H2HfN4Ta2 (space group P-3m1, no. 164); DFT-PBEsol; formation energy: -1.2 eV per atom